Calculated properties

| Crystal | Symmetry | Theory | Remark | Result |
|---|---|---|---|---|
| AlSiP3 | Pnma | r2SCAN | - | percent change of axes for 1 percent of volume (a) 0.27; percent change of axes for 1 percent of volume (b) 0.29; percent change of axes for 1 percent of volume (c) 0.43 |
| ZnYPO | R-3m | r2SCAN | - | percent change of axes for 1 percent of volume (a) 0.31; percent change of axes for 1 percent of volume (c) 0.37 |
| In2BiSbO8 | Cmmm | r2SCAN | - | percent change of axes for 1 percent of volume (a) 0.32; percent change of axes for 1 percent of volume (b) 0.52; percent change of axes for 1 percent of volume (c) 0.15 |
| Ru3LaB2 | P6/mmm | r2SCAN | - | percent change of axes for 1 percent of volume (a) 0.32; percent change of axes for 1 percent of volume (c) 0.36 |
| hafnium titanate | P21212 | r2SCAN | - | percent change of axes for 1 percent of volume (a) 0.27; percent change of axes for 1 percent of volume (b) 0.33; percent change of axes for 1 percent of volume (c) 0.40 |
| MoTaO4 | Cmmm | r2SCAN+U | - | percent change of axes for 1 percent of volume (a) 0.32; percent change of axes for 1 percent of volume (b) 0.46; percent change of axes for 1 percent of volume (c) 0.22 |
| post-perovskite CoNaF3 | - | r2SCAN+U | - | percent change of axes for 1 percent of volume (a) 0.28; percent change of axes for 1 percent of volume (b) 0.50; percent change of axes for 1 percent of volume (c) 0.23 |
| stannous monofluorophosphate | P21/c | r2SCAN+rVV10 | - | percent change of axes for 1 percent of volume (a) 0.14; percent change of axes for 1 percent of volume (b) 0.39; percent change of axes for 1 percent of volume (c) 0.51 |
| CaPd2Si2 | I4/mmm | r2SCAN | - | percent change of axes for 1 percent of volume (a) 0.39; percent change of axes for 1 percent of volume (c) 0.22 |
| pabstite (SnBaSi3O9) | - | r2SCAN | - | percent change of axes for 1 percent of volume (a) 0.36; percent change of axes for 1 percent of volume (c) 0.28 |
| Cu2C3S3 | P-1 | r2SCAN | - | percent change of axes for 1 percent of volume (a) 0.71; percent change of axes for 1 percent of volume (b) 0.21; percent change of axes for 1 percent of volume (c) 0.25 |
| Ta3O6N | Cm | r2SCAN | - | percent change of axes for 1 percent of volume (a) 0.35; percent change of axes for 1 percent of volume (b) 0.31; percent change of axes for 1 percent of volume (c) 0.36 |
| Al3RuSc2 | P63/mmc | r2SCAN | - | percent change of axes for 1 percent of volume (a) 0.37; percent change of axes for 1 percent of volume (c) 0.26 |
| GaSiSe | R-3m | r2SCAN+rVV10 | - | percent change of axes for 1 percent of volume (a) 0.17; percent change of axes for 1 percent of volume (c) 0.67 |
| CaCu5-type YFe5 | P6/mmm | r2SCAN | In frozen waves, with the same functional and other k-points, the mode nearest to the one at 67 cm⁻¹ lies at 81, so that frequency is doubtful | percent change of axes for 1 percent of volume (a) 0.40; percent change of axes for 1 percent of volume (c) 0.20 |
| MnSe2O5 | C2/c | r2SCAN+U | - | percent change of axes for 1 percent of volume (a) 0.20; percent change of axes for 1 percent of volume (b) 0.09; percent change of axes for 1 percent of volume (c) 0.58 |
| TaVO5 | Pnma | r2SCAN | - | percent change of axes for 1 percent of volume (a) 0.31; percent change of axes for 1 percent of volume (b) 0.27; percent change of axes for 1 percent of volume (c) 0.42 |
| thortveitite (Sc2Si2O7) | C2/m | r2SCAN | - | percent change of axes for 1 percent of volume (a) 0.27; percent change of axes for 1 percent of volume (b) 0.45; percent change of axes for 1 percent of volume (c) 0.32 |
| Zn2CuCa2P3 | P63/mmc | r2SCAN | - | percent change of axes for 1 percent of volume (a) 0.28; percent change of axes for 1 percent of volume (c) 0.45 |
| AlV4C3 MAX phase | - | r2SCAN | - | percent change of axes for 1 percent of volume (a) 0.31; percent change of axes for 1 percent of volume (c) 0.37 |
| Sc6TeO12 | R-3 | r2SCAN | - | percent change of axes for 1 percent of volume (a) 0.34; percent change of axes for 1 percent of volume (c) 0.32 |
| alpha-dimagnesium tricarbide | - | r2SCAN | - | percent change of axes for 1 percent of volume (a) 0.19; percent change of axes for 1 percent of volume (b) 0.36; percent change of axes for 1 percent of volume (c) 0.45 |
| alpha-magnesium sulphate | - | r2SCAN | - | percent change of axes for 1 percent of volume (a) 0.11; percent change of axes for 1 percent of volume (b) 0.35; percent change of axes for 1 percent of volume (c) 0.54 |
| magnesium chromate(VI) | Cmcm | r2SCAN | - | percent change of axes for 1 percent of volume (a) 0.10; percent change of axes for 1 percent of volume (b) 0.40; percent change of axes for 1 percent of volume (c) 0.50 |
| langasite-type Fe3Sr3SbSi2O14 | - | r2SCAN+U | - | percent change of axes for 1 percent of volume (a) 0.40; percent change of axes for 1 percent of volume (c) 0.21 |
| Pd2CaAs2 | I4/mmm | r2SCAN | - | percent change of axes for 1 percent of volume (a) 0.40; percent change of axes for 1 percent of volume (c) 0.20 |
| PtLa | Cmcm | r2SCAN | - | percent change of axes for 1 percent of volume (a) 0.37; percent change of axes for 1 percent of volume (b) 0.37; percent change of axes for 1 percent of volume (c) 0.26 |
| In4HgP4S | R3m | r2SCAN+rVV10 | - | percent change of axes for 1 percent of volume (a) 0.35; percent change of axes for 1 percent of volume (c) 0.31 |
| Rh2O3(II)-type indium sesquioxide | - | r2SCAN | - | percent change of axes for 1 percent of volume (a) 0.37; percent change of axes for 1 percent of volume (b) 0.30; percent change of axes for 1 percent of volume (c) 0.33 |
| MnGeO4 | Cmmm | r2SCAN+U | - | percent change of axes for 1 percent of volume (a) 0.38; percent change of axes for 1 percent of volume (b) 0.40; percent change of axes for 1 percent of volume (c) 0.22 |
| CuAl2AsSe2 | I-4m2 | r2SCAN | - | percent change of axes for 1 percent of volume (a) 0.32; percent change of axes for 1 percent of volume (c) 0.36 |
| Sr2Ta2O7 | C2/m | r2SCAN | - | percent change of axes for 1 percent of volume (a) 0.16; percent change of axes for 1 percent of volume (b) 0.45; percent change of axes for 1 percent of volume (c) 0.39 |